First-principles data

| compound | space group | system | method | result |
|---|---|---|---|---|
| PtSi2Zr | Pmma | on the lattice of TiPtSi2 | r2SCAN | ⟨dNN⟩ 2.499 Å; mean bond length between the Zr site and its 10 nearest neighbours 2.771 Å |
| In2Ga2SSe3 | P3m1 | +2% biaxial strain in the (0001) plane, other dimensions held | PBE+D3(BJ) | ⟨dNN⟩ 2.562 Å; smallest first-neighbour distance of selenium 2.528 Å; longest Se bond length in the first coordination shell 2.636 Å |